Simulation summary

Crystal, System, Theory, Remark, Lower bound of the common logarithm of the H-terminated Si to SiO₂ uptake-rate ratio at T = 350 °C
Si(100)-(2×1) with H-Si-Si-H dimers versus OH-terminated amorphous SiO₂ (4.1 groups/nm²), "initial uptake of tricarbonyl(trimethylenemethane)ruthenium with no inhibitor, P_prec = 10 Pa", transition-state theory on rev-vdW-DF2//r2SCAN+rVV10 (no better than guessing on published processes), "this method missed its lab check on sticking probabilities; first steps on ideal surfaces, not a film's selectivity; one patch of a glass that a learned potential made; the limits are for a further step that takes 1 s or no time; the reference surface relaxed to a lower form; the slab has a lower form; this approach missed its lab check on selectivity; uptake on H-terminated Si is rough", -5.4